Within r²SCAN, Y3GeN2 (space group P63/mmc) is found to have a r.m.s. velocity on the Fermi surface of 6.70 10⁵ m/s, a ħω_p,a of 4.07 eV, a plasma energy along the b direction of 4.07 eV and a plasma frequency along the c axis of 1.31 eV. Within r²SCAN, Al2Ag5Mg (space group Fmm2) is found to have a r.m.s. velocity on the Fermi surface of 11.24 10⁵ m/s, a ħω_p,a of 7.67 eV, a plasma energy along the b direction of 7.20 eV and a plasma frequency along the c axis of 7.03 eV. ordered Hf0.25Zr0.75N (space group Pm-3m) was studied in r²SCAN, where its r.m.s. velocity on the Fermi surface equals 10.61 10⁵ m/s, its ħω_p,a equals 8.80 eV, its plasma energy along the b direction equals 8.80 eV and its plasma frequency along the c axis equals 8.80 eV. Within r²SCAN, In2Rh3S2 (space group R-3m) is found to have a r.m.s. velocity on the Fermi surface of 3.72 10⁵ m/s, a ħω_p,a of 3.07 eV, a plasma energy along the b direction of 3.07 eV and a plasma frequency along the c axis of 3.04 eV. CaAgSn (space group P-6m2) was studied in r²SCAN, where its r.m.s. velocity on the Fermi surface equals 6.12 10⁵ m/s. Within r²SCAN, In2Zr4N (space group I41/amd) is found to have a r.m.s. velocity on the Fermi surface of 2.57 10⁵ m/s, a ħω_p,a of 1.81 eV, a plasma energy along the b direction of 1.81 eV and a plasma frequency along the c axis of 2.08 eV. Within r²SCAN, Ga4NiCa (space group Cmcm) is found to have a r.m.s. velocity on the Fermi surface of 7.96 10⁵ m/s, a ħω_p,a of 6.45 eV, a plasma energy along the b direction of 4.11 eV and a plasma frequency along the c axis of 5.47 eV. Within r²SCAN, AlPtSc (space group Pnma) is found to have a r.m.s. velocity on the Fermi surface of 4.68 10⁵ m/s, a ħω_p,a of 4.23 eV, a plasma energy along the b direction of 4.00 eV and a plasma frequency along the c axis of 2.83 eV. Within r²SCAN, SnCuCa (space group Imm2) is found to have a r.m.s. velocity on the Fermi surface of 4.96 10⁵ m/s, a ħω_p,a of 4.05 eV, a plasma energy along the b direction of 2.30 eV and a plasma frequency along the c axis of 2.70 eV. Ru6HfP4 (space group P-6m2) was studied in r²SCAN, where its r.m.s. velocity on the Fermi surface equals 3.29 10⁵ m/s, its ħω_p,a equals 2.20 eV, its plasma energy along the b direction equals 2.20 eV and its plasma frequency along the c axis equals 3.86 eV. Bi2Te3-type indium sesquitelluride (space group R-3m) was studied in r²SCAN, where its r.m.s. velocity on the Fermi surface equals 6.69 10⁵ m/s, its ħω_p,a equals 2.49 eV, its plasma energy along the b direction equals 2.49 eV, its plasma frequency along the c axis equals 3.37 eV and its mean in-plane plasma energy ħω_p from r²SCAN equals 2.49 eV. Within r²SCAN, Bi2BaKO6 (space group I-42m) is found to have a r.m.s. velocity on the Fermi surface of 10.91 10⁵ m/s, a ħω_p,a of 3.81 eV, a plasma energy along the b direction of 3.81 eV and a plasma frequency along the c axis of 3.90 eV. Within r²SCAN, Ti3C2 MXene (space group P63/mmc) is found to have a r.m.s. velocity on the Fermi surface of 3.73 10⁵ m/s, a ħω_p,a of 3.15 eV, a plasma energy along the b direction of 3.15 eV and a plasma frequency along the c axis of 2.04 eV. ScCu2Al (space group Fm-3m) was studied in r²SCAN, where its r.m.s. velocity on the Fermi surface equals 6.42 10⁵ m/s, its ħω_p,a equals 5.16 eV, its plasma energy along the b direction equals 5.16 eV and its plasma frequency along the c axis equals 5.16 eV. Within r²SCAN, NbTe3 (space group P21/m) is found to have a r.m.s. velocity on the Fermi surface of 6.82 10⁵ m/s and a mean in-plane plasma energy ħω_p from r²SCAN of 4.72 eV. In3Se4 (space group R-3m) was studied in r²SCAN, where its r.m.s. velocity on the Fermi surface equals 8.74 10⁵ m/s, its ħω_p,a equals 3.97 eV, its plasma energy along the b direction equals 3.97 eV and its plasma frequency along the c axis equals 1.03 eV.